DFT results

formula & symmetry & observed & method & result \\
\hline
Ba3 Ge1 O9 Si2 & C2/c & - & r²SCAN+rVV10 & mass per unit volume 4.40 g/cm^3; energy relative to competing phases 6 meV atom⁻¹; cohesive energy (E$_{coh}$) 6.10 eV atom⁻¹ \\
Ba2CeZrO6 & C2/m & - & r2SCAN & mass per unit volume 6.25 g/cm^3; energy relative to competing phases 12 meV atom⁻¹; cohesive energy (E$_{coh}$) 6.58 eV atom⁻¹ \\
silver(II) oxide & P4$_{2}$/mmc & AgO (P21/c): density = 7.44 g/cm³ (293 K) & PBEsol & mass per unit volume 7.20 g/cm^3; Fermi-level density of states 0.43 per eV per atom \\
Ac-Cu compound Ac$_{2}$Cu & R$\bar{3}$m & - & r2SCAN & mass per unit volume 7.97 g/cm^3; cohesive energy (E$_{coh}$) 3.72 eV atom⁻¹; Fermi-level density of states 1.117 per eV per atom \\
Ba2PbBiO6 & Fm-3m & - & r2SCAN & mass per unit volume 8.04 g/cm^3; energy relative to competing phases 11 meV atom⁻¹; cohesive energy (E$_{coh}$) 4.57 eV atom⁻¹; Fermi-level density of states 0.08 per eV per atom \\
potassium metasilicate & Cmcm & K2SiO3 (phase not stated): density = 2.27 g/cm³ & r²SCAN+rVV10 & mass per unit volume 2.63 g/cm^3; cohesive energy (E$_{coh}$) 5.09 eV atom⁻¹ \\
yttrium ruthenium telluride Y$_{4}$Ru$_{2}$Te$_{3}$ & C2/m & - & r2SCAN & mass per unit volume 6.47 g/cm^3; energy relative to competing phases 39 meV atom⁻¹; cohesive energy (E$_{coh}$) 5.12 eV atom⁻¹; Fermi-level density of states 0.49 per eV per atom \\
LaAc3Ni2Pd2 & Pmm2 & - & r2SCAN & mass per unit volume 9.09 g/cm^3; cohesive energy (E$_{coh}$) 4.51 eV atom⁻¹; Fermi-level density of states 0.70 per eV per atom \\
Be1 C3 Mg1 Si2 & P6$_{3}$/mmc & - & r2SCAN & mass per unit volume 3.08 g/cm^3; energy relative to competing phases 95 meV atom⁻¹; cohesive energy (E$_{coh}$) 5.52 eV atom⁻¹ \\
barium platinum phosphide BaPtP & P$\bar{6}$m2 & - & r²SCAN+rVV10 & mass per unit volume 8.41 g/cm^3; energy relative to competing phases 77 meV atom⁻¹; cohesive energy (E$_{coh}$) 5.14 eV atom⁻¹; Fermi-level density of states 0.45 per eV per atom \\
Ti$_{2}$O$_{3}$(OH)$_{2}$·2H$_{2}$O & C2/m & - & r²SCAN+rVV10 & mass per unit volume 2.71 g/cm^3; energy relative to competing phases 41 meV atom⁻¹; cohesive energy (E$_{coh}$) 4.87 eV atom⁻¹ \\
lithium lutetium silicide LiLuSi & P$\bar{6}$2m & - & r2SCAN & mass per unit volume 6.23 g/cm^3; energy relative to competing phases -53 meV atom⁻¹; cohesive energy (E$_{coh}$) 4.15 eV atom⁻¹; Fermi-level density of states 0.07 per eV per atom \\
Ag1 Ba2 H2 P1 & P6$_{3}$/mmc & - & r2SCAN & mass per unit volume 4.88 g/cm^3; cohesive energy (E$_{coh}$) 3.24 eV atom⁻¹ \\
Tc4O11F6 & P-1 & - & r²SCAN+rVV10 & mass per unit volume 4.03 g/cm^3; energy relative to competing phases 13 meV atom⁻¹; cohesive energy (E$_{coh}$) 4.70 eV atom⁻¹ \\
B2 Hg1 S4 & P$\bar{1}$ & - & r²SCAN+rVV10 & mass per unit volume 3.84 g/cm^3; energy relative to competing phases 39 meV atom⁻¹; cohesive energy (E$_{coh}$) 4.04 eV atom⁻¹ \\
calcium holmium nickel boride CaHo$_{3}$Ni$_{4}$B$_{16}$ & Pm & - & r2SCAN & mass per unit volume 6.86 g/cm^3; energy relative to competing phases 66 meV atom⁻¹; Fermi-level density of states 0.26 per eV per atom \\
B1 Li1 O4 Zn2 & Pmn2$_{1}$ & - & r2SCAN & mass per unit volume 4.65 g/cm^3; energy relative to competing phases 13 meV atom⁻¹; cohesive energy (E$_{coh}$) 4.85 eV atom⁻¹ \\
copper zinc gallium sulfide CuZn$_{2}$GaS$_{4}$ & Pmn2$_{1}$ & - & r2SCAN & mass per unit volume 4.26 g/cm^3; energy relative to competing phases 7 meV atom⁻¹; cohesive energy (E$_{coh}$) 3.53 eV atom⁻¹ \\
Li2ZrSi2 & I4/mmm & - & PBE & mass per unit volume 3.39 g/cm^3; energy relative to competing phases 125 meV atom⁻¹; cohesive energy (E$_{coh}$) 4.12 eV atom⁻¹; Fermi-level density of states 0.42 per eV per atom \\
rubidium cadmium fluoride & Cmmm & RbCdF3 (perovskite (cubic), Pm-3m): density = 4.971 g/cm³ (298 K, X-ray) & r2SCAN & mass per unit volume 4.89 g/cm^3; cohesive energy (E$_{coh}$) 3.57 eV atom⁻¹ \\
hexagonal tungsten carbide & - & density = 15.7 g/cm³ (pore-free), cohesive energy = 8.31 eV per atom (hexagonal, atomization energy from thermochemical data at 298 K) & r2SCAN & mass per unit volume 15.61 g/cm^3; energy relative to competing phases -172 meV atom⁻¹; cohesive energy (E$_{coh}$) 7.97 eV atom⁻¹; Fermi-level density of states 0.14 per eV per atom \\
titanium tungsten molybdenum sulfide Ti$_{2}$WMoS$_{10}$ & Pmn2$_{1}$ & - & rev-vdW-DF2 & mass per unit volume 4.39 g/cm^3 \\
Li-Rh-Sn compound LiRh$_{2}$Sn & Fm$\bar{3}$m & - & r2SCAN & mass per unit volume 9.48 g/cm^3; energy relative to competing phases -135 meV atom⁻¹; Fermi-level density of states 0.30 per eV per atom \\
yttrium copper silicide Y$_{2}$CuSi$_{3}$ & P$\bar{6}$m2 & - & r2SCAN & mass per unit volume 4.82 g/cm^3; energy relative to competing phases 94 meV atom⁻¹; cohesive energy (E$_{coh}$) 5.06 eV atom⁻¹; Fermi-level density of states 0.42 per eV per atom \\